r²SCAN on HSE06 geometries run on hexagonal lanthanum oxide, Sb replacing La, charge -1, spin 1/2, about Cs symmetry (remark: this charge is never the stable one) finished: summed spin population Σρ(La) = 0.12 electrons, summed spin population Σρ(O) = 0.43 electrons, summed spin population Σρ(Sb) = 0.45 electrons